DFT results

The (130) face of orthorhombic MnCaBaTe3 (Cmcm) (outermost layer Mn, subsurface Ba) was studied in r2SCAN+rVV10, where its site-projected magnetic moment of the outermost Mn atoms equals 4.26 Bohr magnetons.